First-principles data

r2SCAN meta-GGA predicts that the vacancy–H complex (Va<sub>O</sub>–H<sub>i</sub>) in ZnGaInO<sub>4</sub> (P2/m) (cation-ordered model, O sublattice site surrounded by 3 In + 1 Zn at 2.12 Å on average, spin moment 1 μB at charge +2 and 0 μB at charge +1, higher-energy local minimum at charge +1) (remark: one charge is never the lowest (negative U); the pair isn't bound at some charges; this method missed its lab check) has an E(+/2+) - E<sub>VBM</sub> of 1.26 eV and an E<sub>CBM</sub> - E(+/2+) of 0.53 eV.
r2SCAN+rVV10 predicts that a C atom (in C10H24MoN3; bonded to N and 3 C; one of 2 alike) of the adsorbed product of the step O-H* + Mo(NtBu)2(NMe2)2 → O-Mo(NtBu)2(NMe2)* + HNMe2 on α-cristobalite SiO2(101) with 4.9 single silanols per nm² (coverage 0.61 per nm²) (remark: the product may have lower forms) has a r(C-N) of 1.45 Å, a d_C-C of 1.53 Å and a vertical offset Δz from the highest non-H atom of the pre-adsorption surface of 2.6 Å.